SrZr0.75Hf0.25O3 (Pnma), random alloy by r2SCAN => mixing energy per atom (ΔE_mix) 0.2 meV/atom, alloy interaction parameter 0.005 eV per shared site, density 5.97 g/cm³, unit-cell volume increase over the Vegard value 0.0 %
tetragonal TiPbO3, Pb_{Ti} center by r2SCAN with HSE06 band edges (remark: further charges may be stable) => trap level Et − Ev (2-/0) 1.57 eV, trap depth Ec − Et (2-/0) 1.49 eV
CdBeGe2P4 (#82), Pm_{Cd} center by r2SCAN with HSE06 band edges => zero-phonon line (ZPL) for hole capture at q = -1 1.03 eV, relaxation energy E_rel (hole capture, initial charge -1) 0.30 eV, avg. phonon energy (h⁺ capture at q = -1) 24 meV, lower limit of the Huang-Rhys parameter for hole capture at q = -1 12.7, classical nonradiative hole-trapping barrier (defect charge -1 before capture) 0.43 eV, PL band maximum ħω_max for radiative capture of a VBM hole in charge state -1 0.73 eV
diamond cubic Si (Fd-3m), Pt on Si's site next to Zn on Si's site by HSE06 => net magnetic moment of the defect with charge 0 0 μB, net magnetic moment of the defect with charge -1 1 μB